Q: What does DFT-LDA give for Hf-substituted perovskite SrTiO3 (1 Hf on Ti sites per 4 formula units) (stress-free, space group P1, pseudocubic axes a ≤ b ≤ c) (remark: not checked against measurements; the cell is polar, so this may be a frozen ferroelectric's response; its symmetry isn't settled; omits the quantum motion that keeps real SrTiO3 non-polar; includes local shifts around the defects)?
A: The ionic polarization calculated from formal charges is 8.4 μC/cm2.